[r2SCAN with HSE06 band edges] rhombohedral ZrBaO3 (space group R-3c), Al-for-Zr substitution (Al_Zr), at the chemical potential limit most favorable to the defect: formation energy ΔEf with the Fermi level at the center of the bandgap = 0.42 eV
[r²SCAN] tetragonal ordered Hf0.5Zr0.5GeO4 (space group I-4m2): powder d_eff = 0.02 pm/V, largest nonlinear optical coefficient d with fundamental and second harmonic polarised in the same direction = 0.02 pm/V
[r²SCAN] maricite-type VMgAgO4, neutral vanadium vacancy (Vac_V), V-rich regime (remark: ends as another defect, in which one Ag atom has left its own site and ends 0.9 Å from the empty one): ΔEf = 11.56 eV
[r2SCAN+SOC] hexagonal CdBaGe (space group P63/mmc), mobile electrons (remark: The undoped crystal's own electrons and holes change the coefficient by 10 μV/K or more up to 10²⁰ per cm³ at 300 K, up to 10²¹ at 600 K and up to 10²¹ at 900 K, and the second set's often at heavier doping and lower temperature too. Those values hang on the overlap, and on giving electrons and holes the same relaxation time. r2SCAN can close a real gap. HSE06 gives these bands no gap): S (900 K, doping 1e+18 cm⁻³) = -1 μV K⁻¹, S (900 K, doping 1e+19 cm⁻³) = -3 μV K⁻¹
[r2SCAN+SOC] VFe2Zn (space group P4/mmm): MAE/V = -1.27 MJ/m³, MCA energy = -0.13 meV per magnetic atom
[r²SCAN] orthorhombic CuIr2Sr2 (space group Immm), Mössbauer hyperfine parameters of 193Ir: electric quadrupole splitting at the iridium nucleus = 1.33 mm/s, electric field gradient Vzz at Ir = 8.59 ×10²¹ V/m², ηQ(Ir) = 0.20
[r²SCAN] monoclinic TiLaOSe2 (space group C2/m): Js = 0.059 T
[r²SCAN] Ni2RuIr (space group Cm): unsigned quadrupole coupling constant (QCC) of Ir = 169 MHz, Ir NQR frequency ν_NQR (highest line) = 86.9 MHz
[r2SCAN+rVV10] K2Na2HgSb2 (space group R-3m): electric field gradient Vzz at Hg = -65.4 ×10²¹ V/m², ηQ(Hg) = 0.00, unsigned quadrupole coupling constant (QCC) of Hg = 612 MHz, Hg NQR frequency ν_NQR (highest line) = 306 MHz
[r2SCAN+rVV10] triclinic ReLa6Cl10 (space group P1): ΔHf = -2.25 eV per atom
[HSE] rock-salt PbSe (space group Fm-3m), Se vacancy (V_Se) (remark: further charges may be stable): transition level (2+/0) above Ev = 0.49 eV, transition level (2+/0) below Ec = 0.23 eV
[r2SCAN shifted to the HSE06 gap] triclinic FeLi4N2 (space group P-1): long-wavelength index of refraction = 2.44, high-frequency dielectric constant = 6.04, n at 589 nm = 3.00, long-wavelength birefringence = 0.641, optical birefringence at 589 nm = 1.134, direct absorption edge (α = 1 μm⁻¹) = 1.72 eV
[r²SCAN] zircon-type HfSiO4 (space group I41/amd), vacancy-assisted diffusion of substitutional S on O sites, charge state 0 (remark: only the highest hops were relaxed with spin polarisation): energy barrier for migration in at least the [0 0 1] direction = 4.05 eV
[r2SCAN+SOC] hexagonal Cs3B6H12S4Br (space group P63mc), free holes (remark: The holes are so heavy that they may hop rather than move in bands, which the calculation assumes): maximum PF/τ at 600 K = 3.0 ×10¹⁰ W/(m K² s), maximum PF/τ at 900 K = 3.4 ×10¹⁰ W/(m K² s)
[HSE06+SOC] SrAgScSe3 (space group P21/m): intrinsic thermopower at 600 K = -163 μV K⁻¹
[r²SCAN] tetragonal AlGaAu2Ba (space group I-4m2): unsigned quadrupole coupling constant (QCC) of Au = 88.1 MHz, Au NQR frequency ν_NQR (highest line) = 44.1 MHz
[r²SCAN] trigonal PdGeIrO6 (space group P-31c): electric field gradient Vzz at Ir = 12.7 ×10²¹ V/m², ηQ(Ir) = 0.00
[r²SCAN] tetragonal GaAuTi2 (space group P4/mmm): stiffness coefficient c12 = 71.9 GPa
[r²SCAN] hexagonal Ir3Sc3Ge2Si (space group P-62m): unsigned quadrupole coupling constant (QCC) of Ir = 202 MHz, Ir NQR frequency ν_NQR (highest line) = 101 MHz
[r2SCAN+rVV10] rhombohedral PtBa2Li (space group R3m): ρλ figure of merit along the worst transport axis = 285 ×10⁻¹⁶ Ω m²
[r2SCAN+rVV10 with HSE06 band edges] cobalt disilicide (111)/monolayer bismuth selenide junction (remark: this method failed a lab check: a barrier's change between two contacts, against spectra): n-type Schottky barrier = -0.49 eV
[r2SCAN with HSE06 band edges] triclinic Nb2Li8O9 (space group P-1), Cl-for-O substitution (Cl_O), 2i site, fractional coordinates 0.42, 0.36, 0.06, growth regime where this defect forms most readily (remark: further charges may be stable): defect formation energy ΔHD,q (q = +1, EF = EV) = -2.18 eV
[r²SCAN] tetragonal AuAgYSi2 (space group I-4m2), Mössbauer hyperfine parameters of 197Au: electric quadrupole splitting at the gold nucleus = -1.14 mm/s, electric field gradient Vzz at Au = -10.8 ×10²¹ V/m², ηQ(Au) = 0.00
[r2SCAN shifted to the HSE06 gap] monoclinic PdAgNa2O4 (space group P2/m): α_direct at λ = 589 nm = 37 per μm, maximum theoretical PV efficiency for a 0.5-micrometer-thick absorber (direct absorption only) = 22.2 %